Computed values

r²SCAN run on Ga3AlN2As2 [Cm] finished: ⟨d⟩ from the As site to its 4 NNs = 2.368 Å